Simulation summary

When the (110) surface of Mg2NiAg (P4/mmm) (19.5 Å film) is calculated with r2SCAN, the mean NN distance is 2.660 Å, the slab thickness between the outermost nuclei is 17.64 Å and the min. internuclear distance is 2.471 Å. We ran HSE06 on Rb₂LiTiCl₆ (10-10) (P-3m1) (6.0 Å film) and found that its mean NN distance is 2.608 Å and its slab thickness between the outermost nuclei is 3.853 Å. When ScTaCo₂Bi₂ (100) (Pmn2₁) (8.6 Å film) is calculated with HSE06, the mean NN distance is 2.479 Å, the slab thickness between the outermost nuclei is 7.051 Å and the min. internuclear distance is 2.331 Å. When Fe₄Pd₃Ni (010) (C2/m) (4.1 Å film) is calculated with r2SCAN, the mean NN distance is 2.460 Å, the slab thickness between the outermost nuclei is 2.883 Å and the min. internuclear distance is 2.369 Å. We ran r2SCAN on the (110) surface of TiTa2 (I4/mmm) (11.6 Å film) and found that its mean NN distance is 2.747 Å, its slab thickness between the outermost nuclei is 9.203 Å and its min. internuclear distance is 2.712 Å. When Cd₅SSeTe₃ (010) (Cm) (4.4 Å film) is calculated with HSE06, the mean NN distance is 2.613 Å, the slab thickness between the outermost nuclei is 3.224 Å and the min. internuclear distance is 2.460 Å. When the (101) surface of Nb4ZnSi (P4/mcc) (5.9 Å film) is calculated with r2SCAN, the mean NN distance is 2.593 Å, the slab thickness between the outermost nuclei is 4.315 Å and the min. internuclear distance is 2.512 Å. When rutile VO₂ (100) (11.3 Å film) is calculated with r2SCAN, the mean NN distance is 1.849 Å, the slab thickness between the outermost nuclei is 11.04 Å and the min. internuclear distance is 1.739 Å. We ran r2SCAN on SrAg₃Ga₂ (110) (C2/m) (12.4 Å film) and found that its mean NN distance is 2.690 Å, its slab thickness between the outermost nuclei is 11.80 Å and its min. internuclear distance is 2.449 Å. We ran r2SCAN on NiAgCu₄ (10-10) (P-3m1) (4.5 Å film) and found that its mean NN distance is 2.442 Å, its slab thickness between the outermost nuclei is 4.113 Å and its min. internuclear distance is 2.330 Å. We ran HSE06+D3 on an ultrathin sheet of HfSn₂S₆ (P-31m) (3 layers) and found that its mean NN distance is 2.556 Å, its geometric thickness (center to center of the outermost atoms) is 15.21 Å and its average spacing between adjacent layers is 6.156 Å. We ran PBEsol on a slab model of the (100) surface of CaPd₂InGa (about 9 Å thick (on the ordered crystal's own axes), with Si for the outermost Ga) and found that its mean NN distance is 2.574 Å, its geometric thickness (center to center of the outermost atoms) is 6.819 Å and its nearest-neighbor distance between a substituted site and the rest of the film is 2.335 Å. When AgGaTe₂ (11-20) (R3m) (4.4 Å film) is calculated with r2SCAN, the mean NN distance is 2.578 Å, the slab thickness between the outermost nuclei is 3.295 Å and the min. internuclear distance is 2.519 Å. When a (001) film of ScSe2 (about 10 Å thick, with S for the outermost Se) is calculated with PBEsol, the mean NN distance is 2.472 Å, the geometric thickness (center to center of the outermost atoms) is 8.401 Å and the nearest-neighbor distance between a substituted site and the rest of the film is 2.240 Å. We ran PBEsol on a slab model of the (100) surface of YRu₂GeSi (about 8 Å thick, with Co for the outermost Ru) and found that its mean NN distance is 2.391 Å, its geometric thickness (center to center of the outermost atoms) is 6.331 Å and its nearest-neighbor distance between a substituted site and the rest of the film is 2.191 Å. We ran r2SCAN on Ir₂ZnAl (110) (Fm-3m) (6.3 Å film) and found that its mean NN distance is 2.544 Å, its slab thickness between the outermost nuclei is 4.700 Å and its min. internuclear distance is 2.497 Å. When a slab model of the (001) surface of MnAl₂Ge (about 8 Å thick (on the ordered crystal's own axes), with Tl for the outermost Al) is calculated with PBEsol, the mean NN distance is 2.605 Å, the geometric thickness (center to center of the outermost atoms) is 8.555 Å and the nearest-neighbor distance between a substituted site and the rest of the film is 3.086 Å. We ran PBEsol on a slab model of the (001) surface of NiCuTe (about 12 Å thick (on the ordered crystal's own axes), with Mn for the outermost Cu) and found that its mean NN distance is 2.553 Å, its geometric thickness (center to center of the outermost atoms) is 9.439 Å and its nearest-neighbor distance between a substituted site and the rest of the film is 2.505 Å. We ran PBEsol on a slab model of the (001) surface of Ni₈Ga₂Sb (about 11 Å thick (on the ordered crystal's own axes), with Pt for the outermost Ni) and found that its mean NN distance is 2.439 Å, its geometric thickness (center to center of the outermost atoms) is 10.47 Å and its nearest-neighbor distance between a substituted site and the rest of the film is 2.496 Å. When Co₃PtCu₃ (11-20) (R3m) (6.4 Å film) is calculated with r2SCAN, the mean NN distance is 2.418 Å, the slab thickness between the outermost nuclei is 5.484 Å and the min. internuclear distance is 2.274 Å. We ran r2SCAN on half-Heusler ScNiBi (110) (6.5 Å film) and found that its mean NN distance is 2.602 Å, its slab thickness between the outermost nuclei is 4.819 Å and its min. internuclear distance is 2.468 Å. When RuIrO₄ (110) (I4₁md) (11.2 Å film) is calculated with r2SCAN, the mean NN distance is 1.929 Å, the slab thickness between the outermost nuclei is 10.85 Å and the min. internuclear distance is 1.896 Å. When CaMg₅Ag₂ (010) (Immm) (8.7 Å film) is calculated with r2SCAN, the mean NN distance is 2.818 Å, the slab thickness between the outermost nuclei is 7.622 Å and the min. internuclear distance is 2.703 Å. We ran r2SCAN on the (110) surface of Ba3Zn4Ge2 (C2/m) (16.5 Å film) and found that its mean NN distance is 2.785 Å, its slab thickness between the outermost nuclei is 15.57 Å and its min. internuclear distance is 2.396 Å.